Crystal  Space group  experiment  Theory  Bulk modulus K [GPa]
HfO2 (hafnium dioxide)  P-3m1  HfO2 (PbCl2 type, Pnma): bulk modulus 340 GPa  r2SCAN+rVV10  75
Y2CaO2  I4/mmm  -  r2SCAN+rVV10  44
AlGa4ZnIr6  P4mm  -  DFT (r2SCAN)  246
Li5Pd3H5  P4/mmm  -  DFT (r2SCAN)  48
VAuO4  C2/c  -  DFT (r2SCAN)  77
Ti33Ge2Si13  F222  -  DFT (r2SCAN)  131
Ni6Ho3Ge2  Im-3m  -  DFT (r2SCAN)  128
SnNi2Nd2  Immm  -  DFT (PBEsol)  88
VS (vanadium(II) sulfide)  P1  -  DFT (r2SCAN)  84
PtCuTe  P-3m1  -  r2SCAN+D4  76
Re5W3Zr4  R-3m  -  DFT (PBEsol)  253
Nb18N19  P-4m2  -  DFT (r2SCAN)  330